Simulation summary

1. Zr (hcp) bicrystal with a (10-13) symmetric tilt boundary, rotation axis [1-210]: RPBE (remark: not checked against measurements; the work of separation may be too high) work of separation (W_sep) 2.99 J m⁻²
2. CHCCH* dissociation to CHC* + CH* on RuAl(100)-Al: r2SCAN+rVV10//rev-vdW-DF2 (remark: not checked against measurements) reaction energy with each species adsorbed separately 1.03 eV
3. polar orthorhombic (Pca21) Hf0.5Zr0.5O2 with Ge on 6.25% of the cation sites, clamped to the polar phase's (111) plane at +1% biaxial strain, in its own lowest orientation, one quasi-random Hf15Zr15Ge2O64 cell: r2SCAN (remark: not checked against measurements) total energy difference with respect to the Pca2_1 ferroelectric film 0.0 meV per formula unit
4. antipolar orthorhombic Pbca Hf0.5Zr0.5O2 with a calcium cation fraction of 3.12% and a compensating oxygen-vacancy concentration of 1.56% of O sites, coherent with the (001) plane of the polar phase at -1% biaxial strain, in its own most stable orientation, one SQS supercell (Zr16Hf15CaO63): r2SCAN (remark: not checked against measurements) total energy difference with respect to the Pca2_1 ferroelectric film -16.8 meV per formula unit
5. wurtzite-type ZnO with cadmium substituted on 41.7% of the cation sites, fully relaxed Zn28Cd20O48 supercell, one special quasi-random structure: HSE06 (remark: not checked against measurements) piezoelectrically stiffened longitudinal sound velocity along the c axis 5.52 km s⁻¹
6. a CuInP2S6-type monolayer of CuInP2S6, uniform polarization reversal at fixed lattice: PBEsol (remark: not checked against measurements) switching barrier 217.45 meV per 10-atom cell
7. clean (111) surface of rhodium, C atom (bonded to H and 2 C, and to Rh of the surface; C-C 1.44 to 1.46 Å, C-surface Rh 2.20 Å) of intact adsorbed Ru(EtCp)2, adsorbate coverage of 1.01 per nm²: r2SCAN ΔSCF on r2SCAN+rVV10 geometries (remark: its lab check passed, but had no case like this; partly dissociated, with a bond stretched by over 18%) C 1s binding energy (referenced to the Fermi level, calibrated to one measured line) 284.01 eV
8. Mg impurity in a Σ3 [1-10](112) symmetric tilt boundary of FCC Al, occupying Al lattice sites, 5.12 solutes per nm²: LAK + Landauer transport (remark: the same calculation in r2SCAN missed its lab check on pure metals' clean boundaries; the solute changed the boundary's structure; may not be converged) RA_doped − RA_clean 0.010 fΩ m², RA product 0.361 fΩ m², electron reflection coefficient R (mean) 33.4 %, ballistic Landauer conductance per unit area 0.9243 ×10¹⁵ S/m²
9. gaseous BMe(OH), name: hydroxo(methyl)boron: binary-encounter-Bethe (BEB) theory on Hartree-Fock orbitals with an ωB97M-V threshold (remark: not checked against measurements) ⟨σ_ion v⟩ for Maxwellian electrons at kT_e = 2 eV 3.3e-16 m³/s, ⟨σ_ion v⟩ for Maxwellian electrons at kT_e = 3 eV 1.8e-15 m³/s, ⟨σ_ion v⟩ for Maxwellian electrons at kT_e = 5 eV 9.4e-15 m³/s, ⟨σ_ion v⟩ for Maxwellian electrons at kT_e = 10 eV 4.5e-14 m³/s
10. H interstitial near the Al2O3/Al0.25Ga0.75N(0001) interface, 1.4 Å into the amorphous Al2O3 from interface 1, the Ga face, (0001), of Al0.25Ga0.75N against Al2O3, bonded to 1 H at charge +1, bonded to 1 Al + 1 Ga at charge -1: HSE06 (remark: one site in one model; the defect moves or rebonds away from this site; its depth differs with its charge; this method missed its lab check) effective Hubbard correlation energy U of the defect at charge 0 -0.57 eV
11. 5-layer stack of WSe2 in AbA CaC AbA BaB AcA stacking, stacking written from the bottom layer up, anion sites capitalized: LDA (remark: not checked against measurements) out-of-plane distance between the interfacial atomic planes of layers 1 and 2 from the bottom 3.082 angstrom, out-of-plane distance between the interfacial atomic planes of layers 2 and 3 from the bottom 3.090 angstrom, out-of-plane distance between the interfacial atomic planes of layers 3 and 4 from the bottom 3.071 angstrom, out-of-plane distance between the interfacial atomic planes of layers 4 and 5 from the bottom 3.082 angstrom
12. interstitial molybdenum impurity in amorphous hydrogenated silicon-rich nitride (SiN:H, 13% H), q = +4 e, Fermi level in mid-gap, arithmetic mean over the global-minimum sites of the cells: r2SCAN+rVV10 on r2SCAN geometries (remark: not checked against measurements; the glass is a bond-switching model; charge or spin leaves the guest in some cells) heat of solution relative to bulk Mo 8.25 eV, solution energy relative to an isolated Mo atom 2.26 eV
13. amorphous InGaZnO4, O atom (bonded to 1 In, 2 Ga and 1 Zn; 2.93 Å from the defect) at an O vacancy holding two H (charge +2; as one H on metal and a hydroxyl; the missing O was bonded to 2 Ga and 1 Zn; nearest metals Ga at 1.8 Å, Ga at 1.9 Å, Zn at 2.5 Å, Zn at 3.9 Å and Ga at 3.9 Å): r2SCAN (remark: not checked against measurements; a learned potential made the glass; without the cell's charged background, about 0.2 eV higher per unit of positive charge; with the core hole its sign may differ) initial-state oxygen 1s core-electron binding energy minus its mean value in the film without defects 0.64 eV, defect-induced initial-state shift in the O 1s binding energy of the same atom 0.12 eV
14. wurtzite-type GaN with neodymium substituted on 4.17% of the cation sites, no applied stress, one quasirandom Ga46Nd2N48 supercell, single-domain homogeneous reversal by way of the h-BN-type structure: r2SCAN+rVV10 (remark: not checked against measurements) ferroelectric switching barrier 464.8 meV per formula unit, energy of the switched state referenced to the as-built state, dopants staying on the same sites 0.0 meV per formula unit, switched charge density along c divided by two (P_s) 131.0 μC/cm²
15. decomposition of *SiCl2SiCl3 to *SiCl3 and *SiCl2 over ScSi(010) terminated by both Sc and Si (lattice constants c < a < b): rev-vdW-DF2 (remark: this method missed its lab check; a bond is so stretched that an adsorbate may be little more than its pieces; only an estimate, as no saddle converged; further bonds break past the saddle) barrier height from the adsorbed reactant to the transition state 0.33 eV
16. HfZrO4 [Pc], Hf-site Ge, polar orthorhombic phase, Hf and Zr in alternate (001) planes, charge -2, atom: O with 2 Zr at 2.06 to 2.18 Å, 1 Hf at 2.07 Å and 1 Ge at 2.66 Å, 2.7 Å from the defect: HSE06 ΔSCF on r2SCAN geometries (remark: such values missed their lab check) O 1s binding energy shift with respect to the corresponding site in the pristine bulk -1.05 eV, O 1s BE shift referenced to the mean over O sites in the pristine host -0.80 eV
17. formation of the Cl⁺ fragment ion from gaseous HfCl2Br2⁺ by neutral loss of HfClBr2: ωB97M-V//ωB97X-D3(BJ) (remark: not checked against measurements) 0 K dissociation energy 7.65 eV
18. the aqueous oxidation of the In-As bond of In(OH)2(H2O)-AsH2 (a cluster model of InAs) by Br2, 3 further explicit waters, etchant at 1 mol/L, multistep oxidation: r2SCAN-D4/SMD//B3LYP-D4 (remark: this method missed its lab check; no saddle was found, so a constrained structure stands in for it; in ωB97M-V/SMD it lies below a neighboring minimum, so is no barrier from that side; includes the metal's uptake of water; the metal may hold too few waters) Gibbs energy of the first transition state relative to the separated reactants (As-Br forms and Br-Br breaks, 25 °C) 9.7 kJ/mol, Gibbs energy of the second transition state relative to the separated reactants (As-Br forms and In-As breaks, 25 °C) -172.3 kJ/mol
19. an adlayer of CH3CH(CH2)CH3 on Al-terminated Al3Ta(110), 1.4 nm² cell: optB88-vdW//rev-vdW-DF2 (remark: not checked against measurements) mean reaction energy per adsorbate for forming the adlayer from CH4(g) and H2(g), at 0.7 nm⁻² 2.02 eV, mean reaction energy per adsorbate for forming the adlayer from CH4(g) and H2(g), at 1.4 nm⁻² 1.95 eV, mean reaction energy per adsorbate for forming the adlayer from CH4(g) and H2(g), at 2.2 nm⁻² 1.98 eV, mean reaction energy per adsorbate for forming the adlayer from CH4(g) and H2(g), at 2.9 nm⁻² 1.96 eV, mean reaction energy per adsorbate for forming the adlayer from CH4(g) and H2(g), at 3.6 nm⁻² 1.97 eV, mean reaction energy per adsorbate for forming the adlayer from CH4(g) and H2(g), at 4.3 nm⁻² 2.02 eV
20. wurtzite AlN [P63mc], vacancy of Al next to a vacancy of N, charge +1, spin 1/2, about C1 symmetry, nucleus: N with 4 Al at 1.88 to 1.90 Å, 2.91 Å from the atom with the most spin, the higher in isotropic coupling's size of 2 such: HSE06 ¹⁴N Fermi contact hyperfine constant 3.67 MHz, ¹⁴N anisotropic hyperfine constant b (A∥ = a + 2b) 1.88 MHz, e²Qq/h (¹⁴N) 0.08 MHz, spin density integrated over the atom's Voronoi cell 0.032 electrons, spin-up minus spin-down s occupation in the atom's PAW sphere 0.002 electrons, PAW-sphere p spin population of the atom 0.023 electrons
21. the gas-phase reaction Si(CH3)3(OC(CF3)(CHC(CF3)(O))) → Si(CH3)2(OC(CF3)(CHC(CF3)(O))) + CH3: r2SCAN+rVV10//PBE0-D3(BJ) ΔH_rxn at 298 K 118.5 kJ/mol
22. Si + Ge system (two neutral atoms in free space), lowest-energy spin-unrestricted solution found: scalar-relativistic r2SCAN spin-squared expectation value ⟨S²⟩ at 0.5 Å 0.00, spin-squared expectation value ⟨S²⟩ at 0.6 Å 0.00, spin-squared expectation value ⟨S²⟩ at 0.7 Å 0.00, spin-squared expectation value ⟨S²⟩ at 0.8 Å 0.00, spin-squared expectation value ⟨S²⟩ at 0.9 Å 0.00, spin-squared expectation value ⟨S²⟩ at 1 Å 0.00
23. freestanding (100) film of cubic-phase CeO2 (fluorite, space group Fm-3m) with a thickness of 7 cation layers, pristine surface: HSE06 on r2SCAN+rVV10 geometries (remark: not checked against measurements) E_surf (mean of both faces) 1.5 J m⁻², energy relative to the bulk cubic (fluorite, Fm-3m) phase 404.5 meV per cation, absolute vacuum-level difference between the two surfaces 0.00 eV
24. CuAl [C2/m], Al self-interstitial, cell_angle_beta 125: RPBE + transition-state theory with r2SCAN vibrations (remark: the same calculation in r2SCAN missed its lab check on diffusion in compounds; its lowest form is Al on Cu's site plus Cu interstitial) log10(D_defect,c / cm² s⁻¹) at 300 °C -9.7